[revPBE] MoVN2 (No. 164): density of states N(E) averaged over approximately E_F ± 0.2 eV = 0.500 states/eV per atom, average Fermi velocity = 4.688 10⁵ m/s
[DFT-PBE] NiAs-type CrAs (No. 194): density of states N(E) averaged over approximately E_F ± 0.2 eV = 0.583 states/eV per atom, average Fermi velocity = 3.900 10⁵ m/s, electron spin polarization in an energy window around E_F = 22.69 %, highest spin moment of any atom = 2.339 μ_B; vs experiment: CrAs (MnP type, Pnma): ordered moment = 1.7 μB (for Cr)
[DFT-PBE] Ta3Hf (No. 65), +1.5% uniaxial strain along [001]: density of states N(E) averaged over approximately E_F ± 0.2 eV = 1.482 states/eV per atom
[LDA (VWN)] RhCo2Ni (P3m1): density of states N(E) averaged over approximately E_F ± 0.2 eV = 1.241 states/eV per atom, average Fermi velocity = 2.656 10⁵ m/s, electron spin polarization in an energy window around E_F = -31.57 %, highest spin moment of any atom = 1.735 μ_B
[rVV10] SnVS4 (No. 12): density of states N(E) averaged over approximately E_F ± 0.2 eV = 0.467 states/eV per atom, electron spin polarization in an energy window around E_F = 60.61 %, highest spin moment of any atom = 0.808 μ_B
[DFT (LDA)] Ni2CoCrB4 (No. 6): density of states N(E) averaged over approximately E_F ± 0.2 eV = 0.512 states/eV per atom
[DFT (LDA)] SnCoSb2 (No. 160): density of states N(E) averaged over approximately E_F ± 0.2 eV = 0.847 states/eV per atom, average Fermi velocity = 4.021 10⁵ m/s
[DFT (r2SCAN)] NiPtFe2 (No. 12): density of states N(E) averaged over approximately E_F ± 0.2 eV = 0.803 states/eV per atom, average Fermi velocity = 3.388 10⁵ m/s, electron spin polarization in an energy window around E_F = -61.28 %, highest spin moment of any atom = 3.076 μ_B
[LAK] Ge5Si2C3 (No. 8), at 8 GPa: density of states N(E) averaged over approximately E_F ± 0.2 eV = 0.208 states/eV per atom
[DFT-PBE] Ti2LaCaO6 (No. 225), at 4.5 GPa: density of states N(E) averaged over approximately E_F ± 0.2 eV = 0.256 states/eV per atom
[PBEsol+SOC] Ni2AsSb (P-6m2), at 2 GPa: density of states N(E) averaged over approximately E_F ± 0.2 eV = 0.511 states/eV per atom, average Fermi velocity = 5.761 10⁵ m/s
[DFT-PBEsol] Bi2Ag4Na (No. 166), on the lattice of NaAg4Sb2: density of states N(E) averaged over approximately E_F ± 0.2 eV = 0.288 states/eV per atom